First-principles data

Yb3Co in Pnma, (100) surface, 3.6 Å film / r2SCAN+SOC (remark: 4f moments left out) / density of states within about 0.2 eV of the Fermi energy: 0.558 states/eV per atom / highest spin moment of any atom: 1.366 Bohr magnetons / maximum magnitude of the site-projected orbital moment: 0.052 Bohr magnetons
AlGaAu2Ca(100) slab in P4/nmm, t_film = 4.3 Å / optPBE-vdW (remark: doubtful) / density of states within about 0.2 eV of the Fermi energy: 0.470 states/eV per atom
InB2P2As in P3m1 / r2SCAN+SOC / density of states within about 0.2 eV of the Fermi energy: 0.107 states/eV per atom
AuRhLa3 in Cmcm / TM / density of states within about 0.2 eV of the Fermi energy: 0.954 states/eV per atom
In2Hf4BN(10-10) slab in P-3m1, t_film = 5.8 Å / r2SCAN meta-GGA / density of states within about 0.2 eV of the Fermi energy: 0.717 states/eV per atom
Zn6RuCa2(0001) slab in P-3m1, t_film = 5.8 Å / HISS / density of states within about 0.2 eV of the Fermi energy: 0.481 states/eV per atom
AlNi2Pt6(001) slab in C2/m, t_film = 7.7 Å / r2SCAN meta-GGA / density of states within about 0.2 eV of the Fermi energy: 0.855 states/eV per atom / spin polarization around the Fermi energy: -20.74 % / highest spin moment of any atom: 0.989 Bohr magnetons
CuAl5 in P4/mmm / HSE06 hybrid DFT / density of states within about 0.2 eV of the Fermi energy: 0.313 states/eV per atom
ZnPdLaGe2 in I-4m2 / HSE06 hybrid DFT / density of states within about 0.2 eV of the Fermi energy: 0.204 states/eV per atom
CuBa in R-3m / SG4 / density of states within about 0.2 eV of the Fermi energy: 0.674 states/eV per atom / Fermi-surface average of vF: 3.580 10⁵ m/s
CuPd2Hf(100) slab in Pmmn, t_film = 9.1 Å / OFR2 / density of states within about 0.2 eV of the Fermi energy: 0.513 states/eV per atom
SrAl2H2 in P-3m1, (11-20) surface, 6.8 Å film / r2SCAN meta-GGA / density of states within about 0.2 eV of the Fermi energy: 0.501 states/eV per atom